We ran HSE06 hybrid DFT on tetragonal SbCl4F in I-4 and found that its calculated energy gap is 2.8 eV.